formula  system  method  remark  In 1s XPS binding energy shift (initial-state approximation) referenced to the mean of all In sites in the defect-free film [eV]  change in the atom's initial-state In 1s binding energy on introducing the defect [eV]
amorphous indium-gallium oxide (3:1 In:Ga)  In atom (with a share of the trapped electrons; neighbours O at 2.19, 2.20, 2.27, 2.42 and 2.44 Å; nearest metal In at 2.97 Å; 2.66 Å from the defect) at interstitial H (charge -1; as a hydroxyl; nearest metals In at 2.5 Å, In at 2.7 Å, In at 2.7 Å, In at 2.7 Å and In at 2.8 Å)  DFT-r2SCAN  not checked against measurements; a learned potential made the glass; it may ionize in a larger cell; metals trap two of the electrons, and in HSE06 such forms are almost never as stable as charge +1; without the cell's charged background, about 0.2 eV higher per unit of positive charge; with the core hole its sign may differ  0.24  -0.01